formula	symmetry	case	functional	remark	result
PbGe5	C2/m	-	PET-OMat-S (machine-learned potential)	-	lowest optical phonon at the zone centre (negative if imaginary) 13.09 cm⁻¹
AlCu2Ti3(0 1 0) surface	Pmmn	slab thickness = 12.5 Å	r²SCAN	doubtful: it includes the strain energy of another functional's geometry	surface energy 2.18 J/m2
FeB-type MnB(0 0 1) surface	-	slab thickness = 4.1 Å	PBE	doubtful	work function 4.74 eV
Al6NbTi(0 1 0) surface	C2/m	slab thickness = 9.6 Å	PBE	-	surface energy 1.91 J/m2
HfGeO4(1 0 0) surface	Cmmm	slab thickness = 13.1 Å	HSE06@PBE	-	computed band gap 2.93 eV
TiAsI	P3m1	-	HSEsol	-	computed smallest direct gap 1.397 eV
SnAgLi2(1 1 0) surface	Fm-3m	slab thickness = 4.5 Å	PBE	doubtful: it includes the strain energy of another functional's geometry	surface energy 0.55 J/m2
zinc-blende AlP(1 1 0) surface	F-43m	slab thickness = 13.6 Å	PBE	-	mean distance to the nearest neighbour 2.360 Å; distance between the film's outermost nuclei 12.04 Å; shortest distance between two atoms 2.331 Å